Computed values

PBEsol on r²SCAN+rVV10 geometries gives an unsupported (-111) nanosheet comprising 6 cationic layers of m-ZrO₂ (P21/c) (with 2 H2O taken up on each face, doped with 2 La for Zr and 1 O vacancy per 44 Å² cell, dopants in the middle layers) (remark: not checked against measurements; sensitive to the arrangement of H) a vacuum-level step change abs(ΔE_vac(doped) − ΔE_vac(undoped)) of 0.29 eV.